formula; space group; case; functional; remark; result
ordered Hf0.5Zr0.5O2; No. 7; C atom occupying an O lattice site neighboring an Al atom occupying a Zr lattice site, ordered phase of the alloy, minimum-energy defect configuration at each q; DD-r2SCAN; not checked against measurements; "transition level above valence band (+3/0) 3.68 eV; pressure coefficient of the transition level's height above the valence band (+3/0) 1 meV/GPa; pressure coefficient of the transition level's depth below the conduction band (+3/0) 12 meV/GPa"
clean (0001) surface of ruthenium; -; "tricarbonyl(trimethylenemethane)ruthenium adsorbed on a full inhibitor layer of thiophene (bound by thiophene → C4H4S*; 2.5 per nm²), 1.57 nm² of surface per supercell"; rev-vdW-DF2//r2SCAN+rVV10; not checked against measurements; molecular adsorption energy (negative if bound) -0.70 eV
PH3_ads → PH2_ads + H_ads on silicon-terminated NiSi2(111); -; -; harmonic transition-state theory on r2SCAN+rVV10//rev-vdW-DF2; the same calculation in rev-vdW-DF2 missed its lab check on barriers; "log10 of the forward rate constant in s⁻¹ (200 °C) 9.7; log10 of the forward rate constant in s⁻¹ (300 °C) 10.1; log10 of the forward rate constant in s⁻¹ (400 °C) 10.5; log10 of the backward rate constant in s⁻¹ (300 °C, per site at unit coverages) 3.5; log10 of the reaction probability per collision from the gas (300 °C) -1.1"
α-quartz SiO2(0001) surface with 9.7 geminal OH groups per nm²; -; "etch step (*O)Si(OH)3 + H3PO4(g) → *OH + Si(OH)3(OPO(OH)2)(g) (H3PO4 breaking the last Si-O back bond; once the site has reacted with 1 H2O), simulation box with 1.44 nm² in-plane area"; r2SCAN+rVV10; -; "highest occupied level of the slab (before the step, relative to vacuum) -7.94 eV; lowest unoccupied level of the slab (before the step, relative to vacuum) -1.64 eV; change in the cell's outward dipole (at the transition state, from the surface before the step) 0.24 e Å"